Q: What does r²SCAN+rVV10 give for Sr4GeAs4 (P-43n)?
A: The E_surf of the energetically most favourable (001) termination is 0.611 J m⁻².

Q: What does r²SCAN+rVV10 give for cubic O3Tl2?
A: The E_surf of the energetically most favourable (001) termination is 0.997 J m⁻².

Q: What does r²SCAN+rVV10 give for In2SbTe (P4/mmm, tetragonal) (face: (0 0 1))?
A: The E_surf of the energetically most favourable (001) termination is 0.39 J m⁻² and the Φ_(001) (most stable termination) is 4.48 eV.

Q: What does r²SCAN+rVV10 give for HfN4Sc4 (R-3m, rhombohedral) (face: (0 0 1))?
A: The E_surf of the energetically most favourable (001) termination is 1.77 J m⁻² and the Φ_(001) (most stable termination) is 4.59 eV.

Q: What does r²SCAN+rVV10 give for Ga2Rb2Se3 (C2/m, monoclinic) (face: (0 0 1))?
A: The E_surf of the energetically most favourable (001) termination is 0.45 J m⁻².

Q: What does r2SCAN give for U2RuC2 (I4/mmm) (face: (0 0 1))?
A: The E_surf of the energetically most favourable (001) termination is 1.37 J m⁻² and the Φ_(001) (most stable termination) is 2.40 eV.

Task: estimate the r2SCAN result for hexagonal Pd2Ge (P-62m) (face: (0 0 1)).
Answer: E_surf of the energetically most favourable (001) termination 1.28 J m⁻² and Φ_(001) (most stable termination) 4.43 eV

Task: estimate the r2SCAN result for yttrium gallium garnet (Ga5O12Y3).
Answer: E_surf of the energetically most favourable (001) termination 1.445 J m⁻²

Q: What does r²SCAN+rVV10 give for CdPo (F-43m, cubic)?
A: The E_surf of the energetically most favourable (001) termination is 0.343 J m⁻².

Q: What does r2SCAN give for η-Hf3N2 (face: (0 0 1))?
A: The E_surf of the energetically most favourable (001) termination is 2.60 J m⁻².

Task: estimate the r²SCAN+rVV10 result for Nb5GaSn2 (I4/mcm) (face: (0 0 1)).
Answer: E_surf of the energetically most favourable (001) termination 1.51 J m⁻² and Φ_(001) (most stable termination) 4.53 eV

Q: What does r2SCAN give for Be2Nb2Ta (P4/mbm, tetragonal) (face: (0 0 1))?
A: The E_surf of the energetically most favourable (001) termination is 2.53 J m⁻² and the Φ_(001) (most stable termination) is 3.80 eV.

Q: What does r²SCAN+rVV10 give for ordered Sc1.5In0.5N (P63/mmc, hexagonal) (face: (0 0 1))?
A: The E_surf of the energetically most favourable (001) termination is 1.22 J m⁻² and the Φ_(001) (most stable termination) is 4.44 eV.

Task: estimate the r²SCAN+rVV10 result for La2Zr2O7 (Fd-3m).
Answer: E_surf of the energetically most favourable (001) termination 1.696 J m⁻²

Task: estimate the r²SCAN+rVV10 result for AgInTe4Zn2 (I-42m, tetragonal).
Answer: E_surf of the energetically most favourable (001) termination 0.415 J m⁻²

Q: What does r2SCAN give for GeHf3O8 (I-42m, tetragonal) (face: (0 0 1))?
A: The E_surf of the energetically most favourable (001) termination is 1.30 J m⁻².